Computed values

At the transition-state theory on HSE06-D3(BJ)//r²SCAN+rVV10 level, MoO2Cl2 adsorbed on a full inhibitor layer of butylamine (bound by BuNH2 + OH* → C4H10N* + H2O; 3.6 per nm²), less one molecule per cell, on amorphous Al2O3 with 7.2 OH/nm² (1.11 nm² cell) (remark: not checked against measurements; one patch of a glass that a learned potential made; the slab has a lower form; with estimated vibrations) shows an activation energy of non-dissociative desorption at 400 °C (Arrhenius) of 1.33 eV, a common logarithm of k_des in s⁻¹ for the molecularly adsorbed species leaving intact at 250 °C of 5.1, a common logarithm of k_des in s⁻¹ for the molecularly adsorbed species leaving intact at 400 °C of 8.0 and a common logarithm of k_des in s⁻¹ for the molecularly adsorbed species leaving intact at 550 °C of 9.8.
According to optB88-vdW//r²SCAN+rVV10, the reaction N-H* + AlEt3 → N-AlEt2* + C2H6 (AlEt3 = triethylaluminium) on amorphous Si3N4 surface with 4.3 NH2 nm⁻² and 4.3 NH nm⁻² (1.16 nm² cell) (remark: not checked against measurements; its edge-sharing tetrahedra may be unusually reactive; one patch of a glass that a learned potential made; the slab has a lower form) has a reaction energy to the adsorbed products, relative to the separated reactants of -2.00 eV, a reaction energy between isolated reactants and isolated products of -1.71 eV, an annealed-surface reaction energy, separated reactants to separated products of -2.43 eV and a product desorption energy of 0.29 eV.
At the DD-PBE0 on HSE06 geometries level, a S_O center in indium gallium zinc oxide (space group P2/m, no. 10) (Ga and Zn ordered in rows, charge +3, spin 1/2, on the O site with 3 In and 1 Zn at a mean 2.12 Å, about C1 symmetry, nucleus: Zn with 3 O at 1.85 to 1.99 Å and 1 S at 2.37 Å, 2.37 Å from the atom with the most spin) (remark: this charge is never the stable one; the sign means little, as η is near 1) shows an eQV_zz/h (⁶⁷Zn) of 40.8 MHz.
At the RPBE//rev-vdW-DF2 level, Co23B6 (space group Fm-3m, no. 225) (remark: not checked against measurements; a lower electronic state may exist) shows an enthalpy of formation of -0.14 eV per atom.
At the r²SCAN+rVV10 level, the reaction O-SiH(NMe2)2* + O3 → O-SiH(NMe2)(NMeCH2-OOOH)* (oxidant's insertion; following O-H* + SiH(NMe2)3 → O-SiH(NMe2)2* + HNMe2; the grafted Si is bonded to one O of the surface) on α-cristobalite SiO2(101) with 4.9 Q3 silanols (single Si-OH) per nm² (1.63 nm² cell) shows a ZPE correction to the reaction energy, separated reactants → product of 0.13 eV.
According to r2SCAN, the (Cl_C–H_i) defect complex in 4H-carborundum (space group P63mc, no. 186) (4H polytype, charge 0, Cs symmetry, local vibrational mode: the 3rd highest of 3, a bend or wag of H across its bond to Si) has a fractional contribution of the defect's hydrogen atom to the kinetic energy of the mode of 0.94 and an angle between the c axis and the displacement of the defect H atom of 90 °.
According to r2SCAN, Sn on B's site in BN (space group F-43m) has a Bader charge of the Sn atom in charge state +1 of 2.23 e.
According to r²SCAN+rVV10, polar orthorhombic (Pca21) Hf0.5Zr0.5O2 with Y on 6.25% of the cation sites, Ti on 3.12% of the cation sites and compensating vacancies on 1.56% of the O sites (stress-free, one quasi-random Zr15Hf14Y2TiO63 cell, uniform polarization reversal with the polar and spacer layers swapping roles) has a volume per cation at the transition state of 33.65 Å^3 and a theoretical VBM–CBM gap (at the transition state) of 3.19 eV.